Computed values

Formula & Space group & Case & Theory & Result \\
\hline
hexagonal Co$_2$PdNi & P-6m2 & - & r2SCAN meta-GGA & lattice parameter along the a axis 2.572 angstrom; lattice parameter c 8.311 angstrom \\
monoclinic Hf$_3$TiSe$_6$Te$_2$ & P2/m & I substituting for Se (next to 3 Hf), on 1 of 24 sublattice sites & r2SCAN+D3(BJ) & lattice parameter along the a axis 6.519 angstrom; lattice parameter b 3.751 angstrom; lattice parameter c 12.72 angstrom; mean dopant-site bond length (CN = 3) 2.964 angstrom; per-atom volume change ΔV/V$_0$ 0.494 % \\
monoclinic SrHfV$_2$O$_8$ & C2/m & S substituting for O (site 2 of 3), on 1 of 32 sublattice sites & HSE06 hybrid DFT & lattice parameter along the a axis 8.967 angstrom; lattice parameter b 5.705 angstrom; lattice parameter c 7.385 angstrom; d$_{avg}$ (doped site to nearest atom) 2.112 angstrom; per-atom volume change ΔV/V$_0$ 1.417 % \\
Ti$_3$AlC$_2$ MAX phase & - & Ge substituting for C, on 1 of 16 sublattice sites & r2SCAN meta-GGA & lattice parameter along the a axis 3.102 angstrom; lattice parameter c 18.70 angstrom; mean dopant-site bond length (CN = 6) 2.341 angstrom; per-atom volume change ΔV/V$_0$ 2.569 % \\
cubic AuSnSb & F-43m & Ge substituting for Sb, on 1 of 8 sublattice sites & r2SCAN meta-GGA & lattice parameter along the a axis 6.755 angstrom; mean dopant-site bond length (CN = 4) 2.784 angstrom; per-atom volume change ΔV/V$_0$ -1.524 % \\
SrAu2Ga2 & Cmme & Hg substituting for Ga (5-fold site), 1 in 12 & r2SCAN meta-GGA & lattice parameter along the a axis 6.375 angstrom; lattice parameter b 6.420 angstrom; lattice parameter c 10.62 angstrom; mean dopant-site bond length (CN = 5) 2.842 angstrom; per-atom volume change ΔV/V$_0$ 1.738 % \\
hexagonal Y$_5$Ir$_3$ & P6$_3$/mcm & Ca substituting for Y (14-fold site), on 1 of 20 sublattice sites & r2SCAN meta-GGA & lattice parameter along the a axis 8.313 angstrom; lattice parameter c 6.251 angstrom; mean dopant-site bond length (CN = 14) 3.252 angstrom; per-atom volume change ΔV/V$_0$ 0.032 % \\
rhombohedral HfNb$_2$WC$_3$ & R3m & Mo substituting for Nb (3-fold site), on 1 of 14 sublattice sites & r2SCAN meta-GGA & lattice parameter along the a axis 3.139 angstrom; lattice parameter c 30.54 angstrom; mean dopant-site bond length (CN = 3) 2.158 angstrom; per-atom volume change ΔV/V$_0$ -0.508 % \\